At the DFT-PBEsol level, Pb2FeNbO6 (Pmm2) (remark: doubtful: it includes the strain energy of another functional's geometry) shows a heat of formation of -1.75 eV per atom.
At the SevenNet-0 (machine-learned potential) level, ferroelectric NbLiO3 (R3c, No. 161) (space group Cc before optimization) shows a heat of formation of -2.51 eV per atom. Measurements on it find a formation enthalpy of -1365.2 kJ/mol (hexagonal, 298 K).
According to MACE-MPA-0 (machine-learned potential), Y2STe2 (P-6m2, No. 187) has a heat of formation of -1.50 eV per atom.
According to DFT-PBE, NbZrCN (P4/mmm, No. 123) (ordered, space group P4/mmm, 33% unlike pairs) has a heat of formation of -1.07 eV per atom.
According to MACE-MPA-0 (machine-learned potential), ReTe2 (P6_3/mmc, No. 194) (remark: doubtful: it includes the strain energy of another functional's geometry) has a heat of formation of 0.21 eV per atom.
At the DFT-r2SCAN level, high quartz (SiO2) (remark: doubtful: it includes the strain energy of another functional's geometry) shows a heat of formation of -3.04 eV per atom. Measurements on SiO2 (α) find a formation enthalpy of -910.7 kJ/mol (single crystal, 298.15 K, calorimetry).
According to PBE+U, Nb6FePb2O18 (R3, No. 146) has a heat of formation of -2.72 eV per atom.
According to PET-OMat-S (machine-learned potential), SnCu2Co (P4mm, No. 99) has a heat of formation of 0.14 eV per atom.
At the PBE+U level, CaNiMn3O8 (R-3m) shows a heat of formation of -2.05 eV per atom.
According to r²SCAN+D3(BJ), W3TaSe3Te5 (Pm) has a heat of formation of -0.33 eV per atom.
According to PBE+D3(BJ), AlCuCl4 (Cmmm, No. 65) has a heat of formation of -1.15 eV per atom.
According to DFT-PBEsol, SnAu2Ag (F-43m, No. 216) has a heat of formation of -0.04 eV per atom.
At the PBE+D3(BJ) level, Ga2S2Se (P-3m1, No. 164) shows a heat of formation of -0.44 eV per atom.
According to optB88-vdW, WNbSe4 (P-3m1, No. 164) (remark: doubtful: it includes the strain energy of another functional's geometry) has a heat of formation of -0.67 eV per atom.
According to DFT-r2SCAN, Ga4As3Bi (Pmm2, No. 25) has a heat of formation of -0.31 eV per atom.
At the DFT-PBE level, Al4CdMgO8 (F-43m, No. 216) shows a heat of formation of -2.70 eV per atom.
At the DFT-r2SCAN level, In2GaSb3 (P3m1) shows a heat of formation of -0.22 eV per atom.
At the DFT-PBE level, Hg2Cu2N (P4/mmm, No. 123) shows a heat of formation of 0.43 eV per atom.
At the DFT-PBEsol level, TiNbO4 (Pca21) (remark: doubtful: it includes the strain energy of another functional's geometry) shows a heat of formation of -3.00 eV per atom.
At the DFT-PBEsol level, cubic FeSrO3 (moments aligned ferromagnetically) shows a heat of formation of -2.26 eV per atom.
According to LAK, MoNbTaSi6 (P222_1, No. 17) (ordered, space group P2221, 100% unlike pairs) (remark: doubtful: it includes the strain energy of another functional's geometry) has a heat of formation of -0.37 eV per atom.
According to DFT-r2SCAN, Pb4SnGe5 (I-4, No. 82) has a heat of formation of 0.19 eV per atom.
According to DFT-PBE, Ag4Ni12PdLa6 (Im-3m, No. 229) has a heat of formation of -0.27 eV per atom.
At the DFT (LDA) level, NbMo2N3 (P-3m1) shows a heat of formation of -1.25 eV per atom.